When a neutral Pd interstitial in Ba6PdAg5 (C2/m) (36-atom cell) is calculated with vdW-DF2, the DOS within ~0.4 eV of EF is 0.746 states/eV per atom.
We ran DFT-PBEsol on the Y3CuO (100) surface (Cmcm, #63) (slab thickness = 3.6 Å) and found that its DOS within ~0.4 eV of EF is 0.890 states/eV per atom.